DFT results

[DD-RSH-CAM] ZnTe (zinc telluride) (F-43m), C-for-Zn substitution (CZn): nearest-neighbour C–Zn distance, charge state -2 = 1.93 Å, C off-site displacement, q = -2 = 2.54 Å, nearest-neighbour C–Zn distance, charge state -3 = 1.93 Å, C off-site displacement, q = -3 = 2.61 Å